Simulation summary

Crystal & Space group & Case & Method & Local magnetic moment on Ni in the transition state [Bohr magnetons] & Saddle-point relaxation volume [Å3] & Minimum Ni-Ti distance at the transition state [angstrom] \\
\hline
Ti & No. 194 & diffusion of interstitial Ni & r2SCAN meta-GGA & 0 & 13.1 & 2.14 \\